Crystal & Case & Functional & Remark & Result \\
\hline
MoO$_2$Cl$_2$/Mo$_3$Si(110) (Si termination, CH$_3$ precoverage 7.4 nm⁻²) & simulation cell of 1.35 nm² in the surface plane & optB88-vdW//rev-vdW-DF2 & the same calculation in rev-vdW-DF2 missed its lab check on clean surfaces; the surface itself rearranges; the layer rearranges into a higher form than its reference, and a lower one may exist; the layer has a lower arrangement that the search missed & adsorption energy (negative if bound) -1.28 eV \\
CH$_3$F adsorbed on Si-terminated ZrSi$_2$(021) (axes c < a < b) & - & rev-vdW-DF2 & this method missed its lab check & adsorption energy (negative if bound) -0.30 eV; formation energy (against CH4(g), HF(g) and H2(g)) 0.81 eV \\
SiH$_2$I$_2$ on (010)-oriented ScSi with a mixed Sc/Si terminating layer (crystal axes chosen so that c < a < b) & - & RPBE//rev-vdW-DF2 & the same calculation in rev-vdW-DF2 missed its lab check; an adsorbate has partly split; some starts fell apart, so it may be short-lived & adsorption energy (negative if bound) -2.25 eV; formation energy (against HI(g), SiH4(g) and H2(g)) -3.48 eV \\
SiH$_3$(NiPr$_2$) on Si(111) terminated by one Cl atom per surface Si atom & molecular adsorption, coverage 0.87 nm⁻² & rev-vdW-DF2//r2SCAN+rVV10 & not checked against measurements; the gap nearly closes, so it's sensitive to the cell and method & adsorption energy (negative if bound) -0.40 eV \\